SrAgAl$_6$ (P4/mmm) by r²SCAN-L -> calculated band gap E$_g$ 0.00 eV
YHf$_2$N$_3$ (P$\bar{3}$m1), +1% uniaxial strain along [0001] by PBEsol -> calculated band gap E$_g$ 0.00 eV
MnP-type WP (Pnma), -1% uniaxial strain along [100] by HSEsol -> calculated band gap E$_g$ 0.00 eV [measured: unstrained WP (B31, Pnma): band gap 0 eV (a metal, no gap)]
Ga$_2$Al$_2$P$_3$Sb (R3m), +6.75% shear strain between [0001] and [1-100] by PBEsol (remark: doubtful: the gap is so narrow that the bands may be crossed or inverted) -> calculated band gap E$_g$ 0.10 eV